First-principles data

ZrUC$_2$ (R-3m), interstitial Si (Si$_\text{i}$); r2SCAN; change in total magnetic moment of the cell on adding one Si atom: 0.47 μ_B
Ni$_{12}$BaB$_6$ (R-3m), interstitial Si (Si$_\text{i}$); r2SCAN; change in total magnetic moment of the cell on adding one Si atom: 0.00 μ_B